Simulation summary

1. Tl3SbCl6 (Fm-3m): rSCAN calculated lowest direct bandgap 1.722 eV
2. B2 MnZn (Pm-3m), biaxial ε_∥ = +1.6%, (001) plane: PW91 density of states within about 0.4 eV of the Fermi energy 0.619 states/eV per atom, maximum local spin moment 3.358 Bohr magnetons; vs measured: unstrained Mn0.50Zn0.50 (alloy, β1, CsCl type, Pm-3m): ordered moment 3.4 μB (for Mn, canted, total Mn moment, neutron diffraction)
3. Fe2MnPd3Ni2 (Amm2): vdW-DF2 (remark: not the ground state) density of states within about 0.2 eV of the Fermi energy 1.007 states/eV per atom, spin polarization ratio near the Fermi energy -71.99 %, maximum local spin moment 3.825 Bohr magnetons
4. D022 TaAl3 (I4/mmm): PBE density of states within about 0.2 eV of the Fermi energy 0.154 states/eV per atom, mean magnitude of the group velocity on the Fermi surface 3.428 10⁵ m/s